Computed values

Task: estimate the r²SCAN+rVV10 result for Ba$_3$P$_2$O$_8$(0001)/CaMg$_2$N$_2$(0001).
Answer: work of separation 0.448 J/m², shortest distance across 2.12 Å and interface dipole -2.32 eV

Task: estimate the r²SCAN+rVV10 result for BiNbO$_4$(010)/ferroelectric orthorhombic ZrO$_2$(210).
Answer: work of separation 1.30 J/m², shortest distance across 2.05 Å and interface dipole -1.21 eV

Task: estimate the r²SCAN+rVV10 result for P42/mnm RuO2(100) on P42/mnm ZnSb2O6(100), fit 3 (remark: this method failed a lab check: work of separation).
Answer: work of separation 0.856 J/m²

Q: What does r²SCAN+rVV10 give for Cu(100)/LaS(100)?
A: The work of separation is 1.65 J/m², the shortest distance across is 2.71 Å and the contact potential is 2.57 eV.

Task: estimate the r²SCAN+rVV10 result for KAgO(101)/WS$_2$(0001).
Answer: work of separation 0.246 J/m², shortest distance across 3.00 Å and interface dipole -1.29 eV

Task: estimate the r²SCAN+rVV10 result for W(110) on LiTaO3(10−10) (lithium niobate structure) (remark: this method failed a lab check: a work of adhesion's change between two substrates).
Answer: work of separation 1.81 J/m², work of adhesion (at most twice the metal's surface energy) 1.81 J/m² and contact angle 122 degrees

Task: estimate the r²SCAN+rVV10 result for trigonal La$_2$O$_3$(0001)/TiO$_2$(110) [P4$_2$/mnm], coincidence cell 2.
Answer: work of separation 1.59 J/m², shortest distance across 1.78 Å and interface dipole -1.07 eV

Q: What does r²SCAN+rVV10 give for hexagonal CdS(11$\bar{2}$0)/Nb$_2$O$_5$(111)?
A: The work of separation is 0.574 J/m², the shortest distance across is 2.23 Å and the interface dipole is -0.244 eV.

Q: What does r²SCAN+rVV10 give for Si$_2$N$_2$O(110)/TiO$_2$(101) [I4$_1$/amd]?
A: The work of separation is 1.53 J/m², the shortest distance across is 1.68 Å and the interface dipole is 0.984 eV.

Task: estimate the r²SCAN+rVV10 result for LiF(100)/cubic ZnS(110).
Answer: work of separation 0.205 J/m², shortest distance across 2.40 Å and interface dipole -1.29 eV

Q: What does r²SCAN+rVV10 give for BeO(11$\bar{2}$0)/Sr$_4$As$_2$O(101), coincidence cell 2?
A: The work of separation is 0.562 J/m², the shortest distance across is 1.52 Å and the interface dipole is 1.02 eV.

Task: estimate the r²SCAN+rVV10 result for P4/mcc NbTe4(100) on C2/c Pd5B2(201).
Answer: work of separation 1.57 J/m², shortest distance across 2.57 Å and contact potential 0.188 eV

Task: estimate the r²SCAN+rVV10 result for Fm-3m Li2Te(111) on R-3m B6O(0001).
Answer: work of separation 0.749 J/m², shortest distance across 2.14 Å and interface dipole -2.17 eV

Task: estimate the r²SCAN+rVV10 result for CaF$_2$(110)/SrTiN$_2$(001), coincidence cell 2.
Answer: work of separation 0.573 J/m², shortest distance across 2.46 Å and interface dipole 0.534 eV

Task: estimate the r²SCAN+rVV10 result for Cu(110)/MgCl$_2$(0001) (remark: this method failed a lab check: work of separation).
Answer: work of separation 0.289 J/m²

Task: estimate the r²SCAN+rVV10 result for Fm-3m RbF(100) on I-42m Cu2ZnGeSe4(001).
Answer: work of separation 0.413 J/m², shortest distance across 2.09 Å and interface dipole -2.06 eV

Task: estimate the r²SCAN+rVV10 result for R-3m Sb(0001) on Cmcm ZrSi2(010).
Answer: work of separation 1.59 J/m², shortest distance across 2.69 Å and contact potential 0.911 eV

Task: estimate the r²SCAN+rVV10 result for AlInP$_2$(112) [zincblende (110)]/Lu$_2$O$_3$(110).
Answer: work of separation 0.934 J/m², shortest distance across 1.78 Å and interface dipole 1.67 eV

Q: What does r²SCAN+rVV10 give for Fm-3m Pt(111) on F-43m AlSb(110), fit 2 (remark: this method failed a lab check: work of separation)?
A: The work of separation is 2.76 J/m².

Task: estimate the r²SCAN+rVV10 result for Xe(100)/B$_4$C(010).
Answer: work of separation 0.153 J/m², shortest distance across 3.50 Å and interface dipole -0.240 eV

Q: What does r²SCAN+rVV10 give for Ir$_2$Si(001)/BAs(110) (remark: this method failed a lab check: work of separation)?
A: The work of separation is 2.70 J/m².

Task: estimate the r²SCAN+rVV10 result for Nb$_6$C$_5$(021)/MgF$_2$(101) (remark: this method failed a lab check: work of separation).
Answer: work of separation 1.19 J/m²

Q: What does r²SCAN+rVV10 give for triclinic HfZrO$_4$(110) [baddeleyite (110)]/PrBr$_3$(11$\bar{2}$0)?
A: The work of separation is 0.285 J/m², the shortest distance across is 2.97 Å and the interface dipole is 0.265 eV.

Task: estimate the r²SCAN+rVV10 result for Fm-3m NaCl(110) on F-43m BeS(110).
Answer: work of separation 0.316 J/m², shortest distance across 2.04 Å and interface dipole -0.772 eV